Simulation summary

When Na2BaMnF6 in R3 is calculated with r2SCAN+U shifted to the HSE06 gap, the absorption threshold for vertical transitions at α = 1 μm⁻¹ is 6.54 eV, the theoretical excess of the optical onset over the energy gap is 1.36 eV, the absorption threshold for vertical transitions at α = 10 μm⁻¹ is 8.69 eV, the α at 589 nm (direct transitions only) is 0.00 per μm and the ideal solar cell efficiency for a 0.5 μm thick absorber with direct absorption only is 0.0 %.

When Ni2IrZn6 in P-3m1 is calculated with DFT (r2SCAN), the Fermi-level DOS projected onto Ni 3d orbitals (per eV per Ni atom) is 0.74, the Fermi-level DOS projected onto Ir 5d orbitals (per eV per Ir atom) is 0.68 and the Fermi-level DOS projected onto Zn 3d orbitals (per eV per Zn atom) is 0.011.

We ran DFT (r2SCAN) on LaZr2Pd9 in P4/mmm and found that its E_f is -0.83 eV per atom.

We ran DFT (r2SCAN) on La2CoNi3As4 in P-4m2 and found that its magnetic polarization J is 0.11 T and its spin polarization P at the Fermi energy is 28 %.